DFT-PBE predicts that dolomite-type CaB2SnO6 (under biaxial strain of -0.5% in the (10-10) plane) (remark: doubtful) has a reciprocal of the direction-averaged inverse hole effective mass of 2.598 m_e.

DFT-PBE predicts that ordered SrZr0.5Ti0.5O3 (Fm-3m, #225) (remark: doubtful) has a reciprocal of the direction-averaged inverse hole effective mass of 1.243 m_e.

DFT-PBEsol predicts that MoHfO5 (Pm, #6) (under biaxial strain of -0.75% in the (001) plane) has a reciprocal of the direction-averaged inverse hole effective mass of 1.920 m_e, an energy relative to the unstrained structure of 1.483 meV per atom and an average of the two in-plane principal stresses (tension taken as positive) of -2.034 GPa.

revPBE gives rorisite (CaFCl) (P4/nmm) (+2.4% biaxial strain in the (100) plane) (remark: doubtful) a reciprocal of the direction-averaged inverse hole effective mass of 5.987 m_e.

r²SCAN+rVV10 predicts that ScGdO3 (P3m1, #156) has a reciprocal of the direction-averaged inverse hole effective mass of 0.972 m_e and a highest spin magnetic moment among all atomic sites of 6.740 μB.

DFT (LDA) predicts that ordered Sr0.5Ca0.5TiO3 (P4mm, #99) (under biaxial strain of +2.4% in the (001) plane) (remark: doubtful) has a reciprocal of the direction-averaged inverse hole effective mass of 1.203 m_e.

DFT-PBEsol gives TiMgO3 (R-3, #148) (using the MgSnO3 cell parameters) (remark: doubtful) a reciprocal of the direction-averaged inverse hole effective mass of 2.170 m_e.

revTPSS predicts that HfZrGe2O8 (I-4) (remark: doubtful) has a reciprocal of the direction-averaged inverse hole effective mass of 1.401 m_e.

DFT-PBE predicts that Al7P6As (Cm) has a reciprocal of the direction-averaged inverse hole effective mass of 0.335 m_e.

SCAN gives Zr2SrPbO6 (P4/mmm, #123) (remark: doubtful) a reciprocal of the direction-averaged inverse hole effective mass of 1.520 m_e.

DFT-PBEsol gives Ta3LaPb3O12 (R3m, #160) (-1% [0001] uniaxial strain) a reciprocal of the direction-averaged inverse hole effective mass of 0.838 m_e, an energy relative to the unstrained structure of 0.754 meV per atom and a uniaxial normal stress (compression negative) of -1.697 GPa.

PBE+D3(BJ) predicts that ordered SnS1.5Se0.5 (Cm, #8) (under biaxial strain of +1.2% in the (100) plane) (remark: doubtful) has a reciprocal of the direction-averaged inverse hole effective mass of 1.134 m_e.

DFT (LDA) gives ZnSnCd2O4 (Pmm2, #25) a reciprocal of the direction-averaged inverse hole effective mass of 3.957 m_e.

WC gives ordered Cd0.4Zn0.6S0.6Se0.4 (R3m, #160) (under biaxial strain of +0.8% in the (0001) plane) a reciprocal of the direction-averaged inverse hole effective mass of 0.331 m_e.

WC gives AlIn2Ga3N6 (Cm) (+1% uniaxial strain along [100]) a reciprocal of the direction-averaged inverse hole effective mass of 0.322 m_e.

optB88-vdW predicts that GaAl5N6 (P31m, #157) has a reciprocal of the direction-averaged inverse hole effective mass of 0.616 m_e.

DFT-PBEsol gives beta-Si3N4 (P63/m) (-1.5% uniaxial strain along [0001], other dimensions held) a reciprocal of the direction-averaged inverse hole effective mass of 1.042 m_e, an energy relative to the unstrained structure of 4.417 meV per atom and a uniaxial normal stress (compression negative) of -8.264 GPa.

DFT-PBEsol predicts that antifluorite Na2O (under +4.5% shear between [001] and [110]) (remark: doubtful) has a reciprocal of the direction-averaged inverse hole effective mass of 1.298 m_e.

DFT-r2SCAN predicts that Cd3S2Se (R3) has a reciprocal of the direction-averaged inverse hole effective mass of 0.358 m_e.

rSCAN predicts that cubic perovskite YAlO3 (Pm-3m) has a reciprocal of the direction-averaged inverse hole effective mass of 0.749 m_e.

DFT-r2SCAN predicts that ordered Ba0.5Ca0.5SnO3 (P4/mmm, #123) (remark: doubtful) has a reciprocal of the direction-averaged inverse hole effective mass of 1.736 m_e.

DFT-PBE predicts that ordered AlP0.5As0.5 (R3m, #160) (pressurized to 2 GPa) has a reciprocal of the direction-averaged inverse hole effective mass of 0.287 m_e.

mBJ gives ScLuSi2O7 (C2/c, #15) (33% unlike-species pairs, C2 ordering) a reciprocal of the direction-averaged inverse hole effective mass of 2.696 m_e.

DFT-r2SCAN gives half-Heusler PdScSb a reciprocal of the direction-averaged inverse hole effective mass of 0.266 m_e, a G_Hill of 50.95 GPa, a Hill-averaged Young's modulus of 132.2 GPa, an elastic stiffness constant C11 of 161.3 GPa and an elastic stiffness constant C12 of 82.70 GPa.

DFT-PBEsol predicts that Ba2BiTaO6 (R-3) (remark: doubtful) has a reciprocal of the direction-averaged inverse hole effective mass of 0.418 m_e.

DFT-PBEsol gives La4Y2O9 (C2/m) (-1.5% biaxial strain in the (100) plane) a reciprocal of the direction-averaged inverse hole effective mass of 1.509 m_e, an energy relative to the unstrained structure of 3.975 meV per atom and an average of the two in-plane principal stresses (tension taken as positive) of -2.902 GPa.

GFN1-xTB (tight binding) predicts that ordered Zr0.25Ti0.75O2 (P-4m2, #115) (pressurized to 16 GPa) (remark: doubtful) has a reciprocal of the direction-averaged inverse hole effective mass of 1.079 m_e.

DFT-PBEsol gives Rb2Co3S4 (Fmmm) (remark: doubtful) a reciprocal of the direction-averaged inverse hole effective mass of 2.014 m_e.

DFT-PBE gives a 2D sheet of BiAgCl4 (uniaxial ε = +1% along the shortest lattice translation) (remark: doubtful) a reciprocal of the direction-averaged inverse hole effective mass of 1.660 m_e.

DFT-r2SCAN gives ordered Ba0.5Sr0.5TiO3 (Amm2, #38) (remark: doubtful) a reciprocal of the direction-averaged inverse hole effective mass of 1.237 m_e.

DFT-PBEsol gives ordered Zr0.5Ti0.5O2 (Pc, #7) (remark: doubtful) a reciprocal of the direction-averaged inverse hole effective mass of 2.726 m_e.

DFT-PBEsol predicts that ordered In0.5GaAl0.5O3 (R3, #146) has a reciprocal of the direction-averaged inverse hole effective mass of 1.613 m_e.